Computed values

Task: estimate the rev-vdW-DF2 result for BH$_2$ on Mo(321).
Answer: adsorbate net charge from Bader charge analysis -0.78 e, work function shift on adsorption at 1 adsorbate per 1.11 nm² 0.01 eV and largest harmonic frequency of the adsorbed species 1878 cm⁻¹

Task: estimate the rev-vdW-DF2 result for Al(CH$_3$) on Ru(10$\bar{1}$1).
Answer: adsorbate net charge from Bader charge analysis 1.13 e, work function shift on adsorption at 1 adsorbate per 0.93 nm² -0.13 eV and largest harmonic frequency of the adsorbed species 3019 cm⁻¹

Q: What does rev-vdW-DF2 give for Rh(acac)(CO)2 adsorbed on Rh(111) precovered with 5.1 O per nm² (1.57 nm² cell, acac: acetylacetonate)?
A: The adsorbate net charge from Bader charge analysis is -0.03 e, the work function change upon adsorption, ΔΦ is -0.66 eV and the largest harmonic frequency of the adsorbed species is 3063 cm⁻¹.

Q: What does rev-vdW-DF2 give for adsorbed B atom on Si-terminated t-MoSi$_2$(112) (remark: the surface itself rearranges; an adsorbed atom has sunk below the surface)?
A: The adsorbate net charge from Bader charge analysis is -1.70 e, the work function shift on adsorption at 1 adsorbate per 1.24 nm² is 0.07 eV and the largest harmonic frequency of the adsorbed species is 629 cm⁻¹.

Task: estimate the r2SCAN+rVV10 result for RuO$_4$ on amorphous SiO$_2$ with 4.1 OH/nm² (coverage 0.69 per nm², intact) (remark: one small patch, and a learned potential made the glass; the surface is metastable, as it has a lower form).
Answer: Q$_{Bader}$(adsorbate), net -0.02 e and shift in the local vacuum level above the surface upon adsorption -0.03 eV

Task: estimate the r2SCAN+rVV10 result for AlMe adsorbed on bare Cu(111) (coverage 1.14 per nm², intact).
Answer: Q$_{Bader}$(adsorbate), net 1.10 e and adsorption-induced work function change -0.46 eV